First-principles data

optB88-vdW gives a (11-20) slab of TaSiC2 [R3m] (slab thickness = 8.0 Å) a density of states within about 0.2 eV of the Fermi level of 0.240 states/eV per atom.